Pd4AuSn (space group C2/m), +1.5% uniaxial strain along [001] / HSE / theoretical E_g: 0.0 eV
CdAg2SiSe2S2 (space group No. 7) / HSE / largest normal-mode wavenumber at the simulation cell's Brillouin-zone center: 512.6 cm-1 / energy relative to the composition-weighted average of Ag2CdSiS4 and Ag2CdSiSe4 in their Pmn21 forms: 1.072 meV atom⁻¹
Y2SbTe (space group No. 123) / GGA-PBEsol / lowest optical-branch frequency at the BZ center (negative for an imaginary mode): 54.88 cm-1 / phonon-limited basal-plane resistivity at 300 K: 23.42 uOhm cm / phonon-limited resistivity along the c axis at 300 K: 20.78 uOhm cm / EPC constant λ: 0.306 / electron MFP at 300 K: 8.836 nm
ordered Ga0.2Al0.8Sb (space group No. 119) / GGA-PBEsol / bulk modulus: 53 GPa
PbSn2Cu3 (space group No. 155) / r2SCAN+rVV10 / D(E) averaged from about 0.4 eV below to about 0.4 eV above E_F: 0.332 states/eV per atom
T-NbYO4, uniaxial [001] strain of +1.5% / r2SCAN+D3(BJ) (remark: without LO-TO splitting) / highest optical phonon frequency at Γ: 806 cm-1; vs experimental value: unstrained NbYO4 (M fergusonite (monoclinic), C2/c): highest zone-centre phonon = 832 cm⁻¹ (Raman-active modes only, Raman spectroscopy)
Ti2TaSi2 (space group P4/mbm) / HSE / mean atomic volume: 15 A^3/atom
ZnGeO3 (space group No. 12) / GGA-PBEsol / lowest optical-branch frequency at the BZ center (negative for an imaginary mode): 93.78 cm-1 / κ_l,avg (300 K): 7.342 W/(m K) / κ_l,avg (300 K, no isotope scattering): 7.431 W/(m K)
FrTl2NbSe4 (space group I-42m) / mBEEF / mean atomic volume: 37 A^3/atom
MgSe (space group No. 136), sheared by +3.38% between the [001] and [110] axes / HSE / theoretical E_g: 3.6 eV; vs experimental value: unstrained MgSe (zinc blende, F-43m): band gap = 4.05 eV (300 K)
CuMo2B2 (space group No. 71) / HSE / D(E) averaged from about 0.2 eV below to about 0.2 eV above E_F: 0.272 states/eV per atom
Au2SrTe2 (space group No. 139) / vdW-DF3-opt2 / formation enthalpy: -0.5 eV per atom